crystal; symmetry; method; remark; result
Ca3Mg2Pd3; P63/mcm; r2SCAN meta-GGA; -; "unsigned quadrupole coupling constant (QCC) of Mg 0.426 MHz; highest zero-field quadrupole resonance frequency of the Mg nuclei 0.128 MHz; Vzz at the Pd nucleus 7.34 ×10²¹ V/m²; asymmetry parameter of the electric field gradient at Pd 0.43; unsigned quadrupole coupling constant (QCC) of Pd 117 MHz; highest zero-field quadrupole resonance frequency of the Pd nuclei 34.0 MHz"
C12H12Cl6Cu2Zr; P21/m; r²SCAN+rVV10; -; V/N 13.0 A^3/atom
RbLiZrSe3; P21/m; r²SCAN+rVV10; -; V/N 26.9 A^3/atom
VCoGe; Pnma; HSE06 hybrid DFT; -; conduction-band effective mass 1.30 m_0
Co4PtAl5; P4/mmm; r2SCAN meta-GGA; metallic, and in good metals electrons carry most of the heat; "K/G 1.70; longitudinal elastic wave velocity (vl) 6.49 km/s; transverse sound velocity 3.73 km/s; average sound speed v_avg 4.14 km/s; Debye temperature θD 538 K; minimum lattice thermal conductivity 1.5 W/(m·K)"
SrAgGa2; Cmcm; r2SCAN meta-GGA; -; "imaginary part of the dielectric constant due to interband transitions at 0.5 eV 43; imaginary part of the dielectric constant due to interband transitions at 0.75 eV 43; imaginary part of the dielectric constant due to interband transitions at 1 eV 41; imaginary part of the dielectric constant due to interband transitions at 1.25 eV 29; imaginary part of the dielectric constant due to interband transitions at 1.5 eV 23; imaginary part of the dielectric constant due to interband transitions at 2 eV 17"
Na3VSe4; P-43m; r²SCAN + SOC; -; "spin-orbit splitting energy Δ0 of the valence band 0.17 eV; valence-band spin-splitting energy 0.00 meV; conduction band spin-splitting energy 0.00 meV"
wurtzite BP; P63mc; r2SCAN meta-GGA; -; "mh (∥ ab) 0.38 m_0; effective hole mass along the crystallographic c axis 0.56 m_0"
Sr4Ag3Au; Pmm2; r2SCAN meta-GGA; -; V/N 31.0 A^3/atom
RbLi2CeBr6; R-3; HSE06 hybrid DFT; -; magnitude of the largest Ce magnetic moment within atomic spheres 0.99 Bohr magnetons
Y2W2Ge2C; C2/m; r2SCAN meta-GGA; -; "imaginary part of the dielectric constant due to interband transitions at 0.5 eV 35; imaginary part of the dielectric constant due to interband transitions at 0.75 eV 30; imaginary part of the dielectric constant due to interband transitions at 1 eV 22; imaginary part of the dielectric constant due to interband transitions at 1.25 eV 21; imaginary part of the dielectric constant due to interband transitions at 1.5 eV 20; imaginary part of the dielectric constant due to interband transitions at 2 eV 16"
CuNiPt2O6; Cmmm; r²SCAN + SOC; -; "m_orb(Cu) for M ∥ b 0.019 Bohr magnetons; orbital moment of Cu for c-axis magnetisation 0.029 Bohr magnetons"
SrVO3; P21/m; r²SCAN+U; -; "mean-field critical temperature 87 K; Curie-Weiss temperature θCW 87 K; bandwidth of the spin-wave dispersion 70 meV; spin-wave stiffness 13 meV Å²; micromagnetic exchange stiffness 0.07 pJ/m"
Ba2SrPbS4; Imma; r²SCAN+rVV10; -; "conduction-band density-of-states effective mass 0.52 m_0; conduction band effective density of states Nc at 300 K 9.5e+18 cm⁻³; splitting between the lowest and second-lowest conduction bands 0.12 eV; mh 0.92 m_0; valence band DOS mass 1.8 m_0; Nv at 300 K 6.3e+19 cm⁻³"
VMo15; Cmmm; r2SCAN meta-GGA; -; "optical absorption per unit volume of a small spherical particle in water between 400 and 700 nm 9.1 μm²/μm³; optical absorption per unit volume of a small spherical particle in water between 700 and 1350 nm 4.2 μm²/μm³"
CaGa2Br6; R3; r2SCAN meta-GGA; -; r2SCAN band gap before spin-orbit correction 3.51 eV
Ba5SrAg3; C2/m; r2SCAN meta-GGA; -; "average Bader volume per Ba atom 45.3 Å³; average Bader volume per Sr atom 33.2 Å³; average Bader volume per Ag atom 52.9 Å³"
BaMgTiF7; P21/c; r²SCAN+U; -; "nearest-neighbour bond length d(Ti–F) 1.89 angstrom; nearest-neighbour bond length d(Mg–F) 1.90 angstrom; nearest-neighbour bond length d(Ba–F) 2.61 angstrom"
Pd7Pt5; C2/m; r2SCAN meta-GGA; -; mean interband ε″ (800–2500 nm) 51
MnPd2Cu2Au; Pmc21; r2SCAN meta-GGA; -; "average Bader volume per Mn atom 10.9 Å³; average Bader volume per Pd atom 16.2 Å³; average Bader volume per Cu atom 11.7 Å³; average Bader volume per Au atom 18.8 Å³"
NaCo5S8; C2/m; r2SCAN meta-GGA; -; "nearest-neighbour bond length d(Co–S) 2.17 angstrom; nearest-neighbour bond length d(Na–S) 3.01 angstrom"
TmMn2Ge2; I4/mmm; r2SCAN meta-GGA; -; "n(Ge 4p) per atom summed over filled states 3.3; Ge 4p-band center vs. EF (occupied states) -3.50 eV"
Zr6Cu5Zn; Immm; r2SCAN meta-GGA; -; "net magnetization 0.24 T; spin polarization at the Fermi level -25 %"
VP3; Imm2; r2SCAN meta-GGA; -; "average partial charge on vanadium by Bader partitioning 1.23 e; average partial charge on phosphorus by Bader partitioning -0.41 e"
CaV(AsO4)2; C2/m; r²SCAN+U; -; "hole effective mass along [010] 3.4 m_0; effective mass of holes normal to the (100) plane 18 m_0"
V3Co4Zn; P4/mmm; r2SCAN meta-GGA; -; "imaginary part of the dielectric constant due to interband transitions at 3 eV 28; imaginary part of the dielectric constant due to interband transitions at 5 eV 7.7"
Sr8AuN2; C2/m; r²SCAN+rVV10; -; "Vzz at the N nucleus -0.77 ×10²¹ V/m²; asymmetry parameter of the electric field gradient at N 0.79; unsigned quadrupole coupling constant (QCC) of N 0.379 MHz; highest zero-field quadrupole resonance frequency of the N nuclei 0.360 MHz"
CoNiPd4; Cmmm; r2SCAN meta-GGA; -; "unsigned quadrupole coupling constant (QCC) of Ni 13.9 MHz; highest zero-field quadrupole resonance frequency of the Ni nuclei 7.67 MHz"
Mn2VS6; C2/m; r²SCAN+rVV10; -; "average Bader volume per Mn atom 8.7 Å³; average Bader volume per V atom 8.7 Å³; average Bader volume per S atom 22.9 Å³"
Au2InSnBi; C2/m; r²SCAN+rVV10; -; "free-carrier plasma frequency 5.37 eV; vF,rms 8.41 ×10⁵ m/s; product of resistivity and mean free path 15.4 ×10⁻¹⁶ Ω m²; minimum plasma energy ħω_p 4.45 eV; plasma frequency along the direction where it is highest 6.15 eV; best-axis ρλ 12.4 ×10⁻¹⁶ Ω m²"
CuNbF6; Fm-3m; r2SCAN meta-GGA; -; "band gap pressure coefficient -42.1 meV/GPa; theoretical change in band gap per unit volumetric strain 2.12 eV; theoretical slope of the minimum direct gap vs. ln(V/V0) 2.12 eV; inverse volume compressibility 50.3 GPa"
eta-Nb4Ni2C; -; r2SCAN meta-GGA; -; "C11 352 GPa; C12 154 GPa; C44 96.2 GPa"